Task: estimate the r2SCAN result for ordered Hf<sub>0.5</sub>Zr<sub>0.5</sub>CuGa in P-6m2, no. 187.
Answer: lattice constant a 4.191 Å, c-axis lattice parameter 12.80 Å, density 9.145 g cm⁻³, average nearest-neighbor distance ⟨d<sub>NN</sub>⟩ 2.569 Å, d<sub>min</sub>(Cu–first shell) 2.420 Å and maximum distance from Cu to its first-shell neighbors 2.423 Å

Task: estimate the r2SCAN result for Zn<sub>2</sub>PdCu<sub>3</sub>Ca in Fmm2, no. 42 (under biaxial strain of -0.8% in the (001) plane).
Answer: lattice constant a 4.963 Å, lattice parameter b 9.204 Å, c-axis lattice parameter 9.197 Å, density 7.398 g cm⁻³, average nearest-neighbor distance ⟨d<sub>NN</sub>⟩ 2.530 Å and d<sub>min</sub>(Pd–first shell) 2.551 Å

Task: estimate the PBEsol result for CoIr<sub>2</sub>Nb in P4/mmm, no. 123.
Answer: lattice constant a 3.818 Å, c-axis lattice parameter 3.761 Å, density 16.24 g cm⁻³ and average nearest-neighbor distance ⟨d<sub>NN</sub>⟩ 2.680 Å

Q: What does r2SCAN give for Sn<sub>2</sub>RhNiLa in P4/nmm, no. 129?
A: The lattice constant a is 4.453 Å, the c-axis lattice parameter is 10.54 Å, the density is 8.549 g cm⁻³ and the average nearest-neighbor distance ⟨d<sub>NN</sub>⟩ is 2.731 Å.

Q: What does r2SCAN give for Al<sub>5</sub>Ru<sub>6</sub>Ge in Cmmm, no. 65?
A: The lattice constant a is 4.221 Å, the lattice parameter b is 12.66 Å, the c-axis lattice parameter is 5.962 Å, the density is 8.485 g cm⁻³ and the average nearest-neighbor distance ⟨d<sub>NN</sub>⟩ is 2.563 Å.

Task: estimate the r2SCAN result for Ni<sub>6</sub>TiHf<sub>4</sub>Mg in Imm2, no. 44.
Answer: lattice constant a 4.373 Å, lattice parameter b 6.278 Å, c-axis lattice parameter 13.24 Å, density 10.40 g cm⁻³, average nearest-neighbor distance ⟨d<sub>NN</sub>⟩ 2.589 Å and d<sub>min</sub>(Ni–first shell) 2.505 Å

Task: estimate the HSE06 result for In<sub>3</sub>P<sub>2</sub>As in P-4m2, no. 115 (P-4m2 chemical order, 44% hetero-pairs).
Answer: lattice constant a 4.219 Å, c-axis lattice parameter 17.91 Å, density 5.015 g cm⁻³ and average nearest-neighbor distance ⟨d<sub>NN</sub>⟩ 2.575 Å

Q: What does PBEsol give for MoNbBa<sub>2</sub>O<sub>6</sub> in Fm-3m, no. 225 (at a pressure of 10 GPa) (remark: not the ground state)?
A: The lattice constant a is 7.961 Å, the density is 7.366 g cm⁻³, the average nearest-neighbor distance ⟨d<sub>NN</sub>⟩ is 2.151 Å, the d<sub>min</sub>(Ba–first shell) is 2.815 Å, the maximum distance from Ba to its first-shell neighbors is 2.815 Å and the relative change in volume ΔV/V<sub>0</sub> is -4.614 %.